Simulation summary

an N dangling bond (backed by two Si) with added F near the interface of Si3N4 on Si(001), 1.4 Å into the amorphous Si3N4 from interface 2 / r²SCAN (remark: one site in one model; the site was built around H, so may be tight; a lower structure may be missing; not checked against measurements) / F binding energy (positive if bound) relative to interstitial F 4.5 Å into amorphous Si3N4, Fermi level at the VBM of Si: -1.11 eV / binding energy of F referenced to interstitial F (4.5 Å into the amorphous Si3N4), Fermi energy at mid-gap of Si, positive = bound: -1.87 eV / binding energy of F relative to an interstitial F 4.5 Å into the amorphous Si3N4, EF at the conduction-band minimum of Si (positive = bound): -2.63 eV